DFT results

Q: What does DFT-PBEsol give for Cl substituting for O (site 1 of 3) in RuO2 (C2/m) (1 in 24)?
A: The density of states within about 0.4 eV of the Fermi energy is 0.622 states/eV per atom.